| compound | symmetry | system | method | remark | result |
|---|---|---|---|---|---|
| decomposition of surface-bound HCOOH to surface-bound COOH and H on Ir(111) with 7.8 coadsorbed CO per nm² | - | surface cell area 1.03 nm² | rev-vdW-DF2 | this method missed its lab check on clean surfaces' barriers; the layer rearranges into a higher form than its reference, and a lower one may exist; the saddle is mainly another motion than the bond's breaking | activation barrier relative to the adsorbed reactant 0.75 eV; reverse barrier referenced to the products adsorbed separately 1.06 eV; coverage-induced shift of the transition-state energy from its clean-surface value, both relative to the gas phase 0.33 eV |
| clean Si(001)-2×1, with its top two layers of Ge | - | band of the wag of AsH2 bonded to Ge (one mode per cell) at the reacting site after the step AsH3(g) → AsH2* + H* (at the two atoms of one dimer (bare Ge and bare Ge)), cell area 2.4 nm² | rev-vdW-DF2 | the product may have lower forms | harmonic frequency ω 564 1/cm |
| reaction AlH(CH3)2* → Al(CH3)2* + H* on Al-terminated RuAl(100) precovered with 2.5 Me-amd per nm² | - | 1.61 nm² cell, Me-amd: N,N'-dimethylacetamidinate | rev-vdW-DF2 | - | TS Al···H distance (bond cleavage) 3.79 angstrom; imaginary frequency of the transition state (magnitude, rigid slab) 219 1/cm; q_Bader(ads) at the TS -0.47 e; E_ZPE(TS) − E_ZPE(IS) -0.09 eV |
| (CH₃)₃CNH₂* → CH₃C(CH₂)(CH₃)NH₂* + H* on Mo(110) precovered with 10.7 F/nm² | - | surface cell area 1.12 nm² | optB88-vdW//rev-vdW-DF2 | the same calculation in rev-vdW-DF2 missed its lab check on clean surfaces' barriers; the layer has a lower arrangement that the search missed; the layer rearranges into a higher form than its reference, and a lower one may exist | coverage-induced shift of the transition-state energy from its clean-surface value, both relative to the gas phase 0.07 eV |
| α-cristobalite SiO2(101) with 4.9 single silanols per nm² | - | band of the O-H stretch of OH bonded to La and Si (one mode per cell) at the reacting site before the step La-O-H* + HfCl4 → La-O-HfCl3* + HCl (earlier: LaCp3 binds at O-H and loses Cp as CpH, then H2O replaces the grafted group's Cp with OH, releasing CpH (twice)), 1.6 nm² cell | r2SCAN+rVV10 | other bonds also changed, which the equation doesn't show | average length of the stretching bonds 0.965 angstrom; longitudinal interatomic force constant (Cartesian IFC) of the bond 48.9 eV/Å² |
| IrO₂ | No. 136 | vacancy-mediated migration of Cr, replacing iridium, with an iridium-site vacancy as its partner | PBEsol on r2SCAN geometries | not checked against measurements | solute–vacancy binding energy (positive = attractive) 0.00 eV |
| gaseous SeEtF | - | name: ethylfluoroselenium | G0W0@ωB97X-D3(BJ)//ωB97X-D3(BJ) | not checked against measurements | negative of the energy of occupied level 10 relative to vacuum, counted from the highest, degenerate levels grouped 20.3 eV; negative of the energy of occupied level 11 relative to vacuum, counted from the highest, degenerate levels grouped 22.6 eV; negative of the energy of occupied level 12 relative to vacuum, counted from the highest, degenerate levels grouped 25.4 eV; negative of the energy of occupied level 13 relative to vacuum, counted from the highest, degenerate levels grouped 36.1 eV |
| wurtzite AlN | P63mc | Li on Al's site, net spin 1 μB at charge -1 and 0 μB at charge -2 | HSE | such energies were too low in their lab check | vertical emission energy for radiative capture of an electron by the defect in charge state -1 2.91 eV; Franck-Condon photoionization energy for electron release from charge -2 4.53 eV; vertical luminescence energy for valence-band hole capture, initial defect charge -2 1.07 eV; vertical valence-band-to-defect transition energy, initial charge -1 2.69 eV |
| gaseous PtMe(cod) | - | name: (1,5-cyclooctadiene)(methyl)platinum | binary-encounter-Bethe (BEB) theory on G0W0 levels//ωB97X-D3(BJ) | not checked against measurements | peak value of the total electron ionisation cross-section Q_ion 33.9 Å²; peak position of the electron-impact ionization cross section 70 eV |
| decomposition of surface-bound N₂O to surface-bound NO and N on Rh(111) with 9.9 coadsorbed CO per nm² | - | surface cell area 1.01 nm² | harmonic transition-state theory on rev-vdW-DF2 | this method missed its lab check on clean surfaces' barriers; the barrier may be too high, as the path starts above the reactants' lowest state; the barrier may be too low, as DFT didn't follow the whole path; an earlier saddle may be higher | lg(k_fwd/s⁻¹) at 200 °C 4.5; lg(k_fwd/s⁻¹) at 300 °C 5.8; lg(k_fwd/s⁻¹) at 400 °C 6.8; log10 of the backward rate constant in site⁻¹ s⁻¹ at 300 °C and unit coverages 1.1; log10 of the probability of reaction per impinging gas molecule at 300 °C, provided the layer does not block it -5.4 |
| monoclinic HfO₂ | - | pair made of W replacing Hf and an O vacancy, charge 0, spin 1, on the O site with 4 Hf at a mean 2.20 Å, about C1 symmetry, nucleus: Hf with 7 O at 2.04 to 2.27 Å, 3.33 Å from the atom with the most spin | PBEsol on HSE06 geometries | - | Voronoi atomic spin population ρ 0.006 electrons |
| first transition state in the aqueous cleavage of the Si-H bond of SiH-H on an edge of a ten-atom cage cut from silicon and capped with H, as on a (100) face (a cluster model of silicon) by NH2O⁻ | - | 3 further explicit waters, etchant at 1 mol/L, associative path; at this point: Si-O forms | ωB97M-V/SMD//B3LYP-D4 | - | Wiberg bond index (WBI) for the Si-H bond to the departing group 0.93; net atomic charge of the silicon centre from intrinsic atomic orbitals 0.30 e; intrinsic atomic orbital (IAO) charge of the departing hydrogen -0.12 e; forming-bond Si–O Wiberg index 0.14 |